Simulation summary

[optB88-vdW//rev-vdW-DF2] CH2 on Cl-precovered Ir(111) (7.8 Cl/nm²), 1.03 nm² cell (remark: the same calculation in rev-vdW-DF2 missed its lab check on clean surfaces; the layer rearranges into a higher form than its reference, and a lower one may exist; an adsorbed state may be short-lived; the search may have missed a lower arrangement of the layer): change in adsorption energy from the clean surface (positive if weaker) = 0.68 eV
[DD-PBE0 on HSE06 geometries] monoclinic ZrO2 (P21/c), Al on Zr's site next to Hf on Zr's site, charge 0, spin 1/2, about C1 symmetry, nucleus: Zr with 7 O at 2.05 to 2.32 Å, 2.32 Å from the atom with the most spin (remark: a lower, rearranged state exists; the isotropic part lacks core polarization): axial ⁹¹Zr hyperfine coupling b (A∥ = a + 2b) = 0.54 MHz
[rev-vdW-DF2] β-Si3N4(0001) (NH2: 6.0 nm⁻², NH: 6.0 nm⁻²), band of the N-H stretch of hydrogen-bonded NH2 bonded to Si (the higher in wavenumber of 2 such; one mode per cell) at the reacting site before the step N-H* + N-Hf(NH2)3* → (N)2Hf(NH2)2* + NH3 (earlier: HfCl4 binds at N-H and loses Cl as HCl, then NH3 replaces the grafted group's Cl with NH2, releasing HCl (three times)), 1.5 nm² cell (remark: not checked against measurements): infrared intensity (per cell, field normal to the surface) = 27 km/mol
[r2SCAN] amorphous oxide of In and Zn in the atomic ratio 5:1, In atom (with a share of the trapped electrons; neighbours O at 2.09, 2.11, 2.16 and 2.19 Å; nearest metal Zn at 2.98 Å; 2.12 Å from the defect) at an O vacancy (charge 0; the missing O was bonded to 3 In and 1 Zn; nearest metals In at 2.1 Å, Zn at 2.1 Å, In at 2.1 Å, In at 2.4 Å and In at 3.8 Å) (remark: such values missed their lab check, which had only other elements; a learned potential made the glass; it may ionize in a larger cell): quadrupole coupling C_Q of ¹¹⁵In = 147 MHz, field-gradient asymmetry η = 0.79
[binary-encounter-Bethe (BEB) theory on G0W0 levels//ωB97X-D3(BJ)] gaseous WO2(NMe2), name: (dimethylamido)dioxotungsten (remark: not checked against measurements): peak total electron-impact ionization cross section = 16.0 Å², electron energy at the peak of the ionization cross section = 81 eV
[rev-vdW-DF2//r2SCAN+rVV10] LaCl3(10-10) surface, reaction La* + Cl* + CH3OH(g) → La(OCH3)* + HCl(g) at a top La atom (originally bonded to 8 Cl), 1.96 nm² cell (remark: not checked against measurements): reaction energy of the ligand's uptake = 0.44 eV
[ωB97X-D3(BJ)] gas-phase silyl group transfer between ZrCl4 and Si2Cl6 producing Zr(SiCl3)Cl3 and SiCl4 (remark: an atom bridges the metal and another atom in the product): reaction entropy at 298 K and 1 bar = 11.3 J/(mol K), zero-point contribution to the reaction enthalpy = -0.5 kJ/mol
[DD-r2SCAN] monoclinic hafnium dioxide (P21/c, monoclinic), C-on-O substitution next to a Si-on-Hf substitution, on the O site with 4 Hf neighbours at a mean 2.20 Å, net spin 1 μB at charge -1 and 0 μB at charge -2 (remark: one charge is never the lowest (negative U)): transition level above valence band (-1/-2) = 3.93 eV, transition level below conduction band (-1/-2) = 2.65 eV
[RPBE on r2SCAN geometries] interstitially incorporated W in amorphous TiB2, relaxed from the largest voids, mean over sites (remark: the same calculation in r2SCAN missed its lab check; a learned potential made the glass; the glass settled further at some sites; an estimate, as the glass settled further at some sites; single hops understate the barrier to diffusion): solution energy at the easiest hop's saddle (against bulk W) = 2.18 eV
[HSE06 on r2SCAN geometries] elemental silicon (Fd-3m, cubic), Zn on Si's site at the Lomer edge dislocation, Burgers vector 1/2⟨110⟩, line along ⟨110⟩, glide plane (001), core structure: 5/7 ring, one defect per 15.4 Å of line (remark: the same calculation in r2SCAN missed its lab check; may be much too strong, as the cell's other dislocations add to the shear; the crystal between the cell's cores is strongly sheared): binding energy to the dislocation (positive if they attract, Fermi level at mid-gap, charge -2 at the core and -1 in the bulk) = 1.28 eV, binding energy to the dislocation (positive if they attract, charge 0) = 1.11 eV, binding energy to the dislocation (positive if they attract, charge -1) = 1.20 eV, binding energy to the dislocation (positive if they attract, charge -2) = 1.36 eV
[r2SCAN+rVV10] bare Si0.5Ge0.5(100) slab with surface dimers buckled in a p(2 × 2) pattern, surface Si atom (bonded to 3 Ge, and to F of the adsorbate; 0.5 Å below the adsorbate-free surface's top heavy atom) beside reacted BF3 (split into BF2 (on Ge) and F (on Si)), coverage 0.82 per nm² (remark: one random arrangement of the alloy; other products may be lower): shortest bond length Si-Ge = 2.39 Å, longest bond length Si-Ge = 2.46 Å, bond length Si-F (to the adsorbate) = 1.61 Å
[r2SCAN+rVV10//rev-vdW-DF2] the reaction Co(CH2CHCH2)(CO)3* → Co(CH2CHCH2)(CO)2* + CO* on Si-terminated CoSi2(111) precovered with 5.4 CH3 per nm², 1.49 nm² cell (remark: the same calculation in rev-vdW-DF2 missed its lab check on clean surfaces' barriers; the surface itself rearranges; only an estimate, as no saddle converged; it binds differently on the clean surface): energy of the transition state less that on the clean surface, both relative to the gas = -0.27 eV
[HSE06] gallium monoarsenide, As antisite on the Ga site next to a Cu-on-Ga substitution, in its lowest form at each charge: lowest principal value of the elastic dipole (positive if it expands the crystal) (charge 0) = -0.9 eV, middle principal value of the elastic dipole (positive if it expands the crystal) (charge 0) = -0.8 eV, highest principal value of the elastic dipole (positive if it expands the crystal) (charge 0) = -0.7 eV
[r2SCAN+rVV10] Pca2₁ Hf0.5Zr0.5O2 with 3.12% Ba on cation sites, compensated by vacancies on 1.56% of O sites, (111) film at -1% biaxial strain, one quasi-random Zr16Hf15BaO63 cell, lowest unconstrained path found for polarization reversal in 32 formula units (remark: not checked against measurements): switching barrier = 38.1 meV per formula unit
[HSE06+rVV10 on r2SCAN+rVV10 geometries] lone manganese (Mn) atom on free-standing monolayer h-BN with an isolated B vacancy, lattice stretched 6% in both in-plane directions (remark: the same calculation in r2SCAN+rVV10 missed its lab check): energy relative to an adatom on the pristine sheet (at its deepest site) = -8.04 eV, energy relative to an adatom on the pristine sheet (at the transition state for passing through) = -8.05 eV
[r2SCAN] amorphous oxide of In and Zn in the atomic ratio 2:1, Zn atom (bonded to 4 O; 3.90 Å from the defect) at two interstitial H from a split H2 (charge 0; as one H on metal and a hydroxyl; the metals nearest to either H are Zn at 1.8 Å, In at 2.0 Å, Zn at 2.5 Å, In at 2.6 Å and In at 2.6 Å) (remark: not checked against measurements; a learned potential made the glass; with the core hole its sign may differ): initial-state Zn 1s binding-energy shift (relative to its element's mean in the defect-free film) = -0.43 eV, initial-state Zn 1s binding-energy shift (relative to the same atom without the defect) = -0.17 eV